DFT results

formula & space group & system & method & r_min(Br–Bi), charge state q = +1 [Å] & distance of the Br atom from the lattice site, charge +1 [Å] \\
\hline
BiSbTe3 & P2/m & Br on Te's site, an ordered alloy, on the 1e site with 2 Sb + 4 Bi neighbours at a mean 3.23 Å & DD-RSH-CAM & 3.27 & 0.00 \\